With HSE06+BSE, we obtain for Be2F3I [Cm] (+1% uniaxial strain along [010]) a lowest direct exciton binding energy of 1.523 eV, a lowest bright exciton energy of 4.727 eV and a 589 nm refractive index with excitonic contributions included of 1.653. Calculations on EuI2 [Pnma] with PBEsol+U yield a total magnetic moment per atom of 2.3 μB/atom. Calculations on BrI [Cmcm, no. 63] with r²SCAN+D3(BJ) yield an orientationally averaged effective hole mass (harmonic average) of 1.326 m_e. Calculations on Cd2SnO4 [Fddd] with SG4 yield an orientationally averaged effective hole mass (harmonic average) of 2.716 m_e, a modulus of rigidity (Hill average) of 21.23 GPa, an isotropic Young's modulus in the Voigt–Reuss–Hill (VRH) scheme of 59.28 GPa, a ν_H of 0.396 and a polycrystalline longitudinal elastic wave velocity v_l of 4.300 km s⁻¹. Calculations on SnAl₂ZnN₄ [Cm, no. 8] with evGW@r²SCAN yield a computed VBM–CBM gap of 3.2 eV. Calculations on CoFeMn₂ [Imm2, no. 44] with r²SCAN yield a total magnetic moment per atom of 2.9 μB/atom. Calculations on rhombohedral Se [R3̄, no. 148] (under an applied pressure of 4.5 GPa) with rSCAN (remark: doubtful) yield a CBM effective mass of 0.39 m_e. With HSE06+D3(BJ), we obtain for ZrTiTe4 [P2/m] (+2% uniaxial strain along [001], other dimensions held) a computed VBM–CBM gap of 0.0 eV.